We ran r²SCAN+D3(BJ) on ilmenite-type magnesium metastannate(112̄0) (5.2 Å film) and found that its E_vac − E_CBM is 4.47 eV.

We ran PET-OMAD-S (machine-learned potential) on WMo₂AlN₄ (Cm, No. 8) (remark: doubtful: it relaxed to a cell whose proportions differ from the given one's by over 8%) and found that its formation energy per atom is -0.51 eV atom⁻¹.

When a neutral As monovacancy in In₄Sb₃As (P4̄3m, No. 215) (32-atom cell, from the pure elements) is calculated with PBEsol, the defect formation enthalpy ΔH_f is 2.55 eV.

Experiment gives K2PtBr6 (Fm-3m) a formation enthalpy of -1040 kJ/mol (single crystal, 298 K). We ran PET-OMat-S (machine-learned potential) on vacancy-ordered double perovskite potassium bromoplatinate and found that its formation energy per atom is -1.14 eV atom⁻¹.